DFT results

thorium(IV) chloride in No. 141 by r²SCAN -> ⟨ε$_∞$⟩ 3.556, orientationally averaged refractive index in the long-wavelength limit 1.886, birefringence (n$_e$ − n$_o$) -0.094
Ni$_5$As in No. 65 by HSE06 -> net spin moment 0.70 μB per atom
NiRhCaSi$_2$ in No. 119, uniaxial strain ε = -1.2% along [110] by HSEsol -> N(E) within ~0.2 eV of E$_F$ 0.386 states/eV per atom, E(ε) − E(0) 1.016 meV/atom, uniaxial stress σ (positive in tension) -1.656 GPa
Au$_4$KCs$_3$ in No. 221 by PBEsol+D3 -> hole effective mass (harmonic mean over directions) 0.255 mₑ
AlScN$_2$ in No. 115, (001) biaxial strain, ε = -2% by r²SCAN -> ε$_⊥$ (normal to the (001) plane) 2.300 %
In2PAs in P21/m by LDA (remark: without LO-TO splitting) -> highest optical phonon frequency at Γ 365 cm^-1
lutetium tantalate in No. 88 by MACE-MPA-0+D3(BJ) (machine-learned potential) -> maximum zone-centre phonon frequency ω$_{max}$ of the modelled cell 793.1 cm^-1
AgBiSTe in R3m by PET-OMAD-S (machine-learned potential) -> C$_{44}$ 26.65 GPa, Hill-averaged Poisson ratio 0.313, aggregate compressional wave velocity V$_P$ 3.345 km s⁻¹, transverse sound velocity v$_t$ of the polycrystalline aggregate 1.746 km s⁻¹, elastic Debye temperature θ$_D$ 200.3 K